Calculated properties

Task: estimate the r²SCAN result for FeRuPt (No. 107) (remark: not the ground state; doubtful).
Answer: net spin moment 0.78 μ_B/atom

Q: What does optB86b-vdW give for CrMnP$_2$ (No. 31)?
A: The net spin moment is 0.33 μ_B/atom.

Task: estimate the LAK result for YCoFeSiGe (P-4m2) (1 + 1 superlattice).
Answer: density of electronic states g(E) within roughly 0.4 eV on either side of the Fermi level 0.526 states/eV per atom

Task: estimate the PBEsol result for Mn2FeAl (P4/mmm).
Answer: bulk modulus K 189 GPa

Task: estimate the r²SCAN result for MnCo (No. 63).
Answer: lattice constant a 2.401 Å, lattice constant b 17.60 Å, c-axis lattice parameter 3.843 Å, theoretical density 9.316 g/cm³, mean nearest-neighbour distance 2.347 Å and average distance d$_{avg}$ from Co to the 11 nearest atoms 2.403 Å

Task: estimate the r²SCAN result for La$_2$Y$_2$PTeSe$_2$ (No. 6) (1/1 superlattice).
Answer: theoretical density 5.867 g/cm³, mean nearest-neighbour distance 2.915 Å, lattice constant a 7.296 Å, lattice constant b 4.217 Å, c-axis lattice parameter 7.514 Å and conventional unit cell angle β 109.0 °

Q: What does LDA give for AgInSe$_2$ (No. 166) (remark: doubtful: the average over energy may be far from the value at the Fermi level itself, and can even change the other way)?
A: The density of electronic states g(E) within roughly 0.4 eV on either side of the Fermi level is 0.366 states/eV per atom.

Q: What does PBEsol give for MnCu (No. 47) (1/1 superlattice)?
A: The average distance d$_{avg}$ from Cu to the 11 nearest atoms is 2.527 Å.

Q: What does r²SCAN give for Ru$_2$BC (No. 187) (4/4 superlattice)?
A: The density of electronic states g(E) within roughly 0.4 eV on either side of the Fermi level is 0.369 states/eV per atom.

Q: What does HSE06 give for Sc$_2$NiRuGa$_2$ (No. 51) (1/1 superlattice)?
A: The calculated bandgap is 0.00 eV.

Task: estimate the TASK result for A15 Nb$_3$Pt (No. 223).
Answer: density of electronic states g(E) within roughly 0.4 eV on either side of the Fermi level 1.026 states/eV per atom

Task: estimate the PBEsol result for V$_2$FeRu (No. 47) (3/3 superlattice).
Answer: theoretical density 8.700 g/cm³, mean nearest-neighbour distance 2.460 Å, lattice constant a 2.926 Å, lattice constant b 4.132 Å, c-axis lattice parameter 12.26 Å and average distance d$_{avg}$ from Ru to the 8 nearest atoms 2.563 Å

Q: What does HSE06 give for K$_2$TiCl$_5$ (No. 123)?
A: The largest local magnetic moment (spin contribution) is 0.890 Bohr magnetons.

Q: What does r²SCAN give for Hf$_2$GaC (No. 166)?
A: The formation energy is -0.85 eV atom⁻¹.

Q: What does PBEsol give for NbMo$_2$Al (No. 123)?
A: The bulk modulus K is 208 GPa.

Task: estimate the PET-OMAD-S (machine-learned potential) result for Ru$_3$Ir (No. 194).
Answer: formation energy -0.04 eV atom⁻¹

Task: estimate the PBEsol result for TaMoCoRh (No. 47).
Answer: formation energy -0.20 eV atom⁻¹

Task: estimate the PET-MAD-S 1.6 (machine-learned potential) result for MoWO$_6$ (No. 143) (1/1 superlattice).
Answer: bulk modulus K 87 GPa

Q: What does HSE06 give for AgInSeS (No. 160) (1/1 superlattice)?
A: The formation energy is -0.45 eV atom⁻¹.

Task: estimate the PBEsol result for SrMgPH (No. 187).
Answer: atomic volume 18.0 Å³/atom

Q: What does PBEsol give for MoMnCoGa (No. 216)?
A: The density of electronic states g(E) within roughly 0.4 eV on either side of the Fermi level is 0.846 states/eV per atom, the spin polarisation near the Fermi level is 37.59 % and the largest local magnetic moment (spin contribution) is 0.764 Bohr magnetons.

Task: estimate the WC result for B1 InP.
Answer: density of electronic states g(E) within roughly 0.4 eV on either side of the Fermi level 0.498 states/eV per atom

Q: What does revTPSS give for SrPtSi$_2$Ge (No. 107)?
A: The density of electronic states g(E) within roughly 0.4 eV on either side of the Fermi level is 0.292 states/eV per atom.

Task: estimate the PET-MAD-S 1.6 (machine-learned potential) result for TaNb$_2$SiGe (No. 65) (2/2 superlattice).
Answer: formation energy -0.59 eV atom⁻¹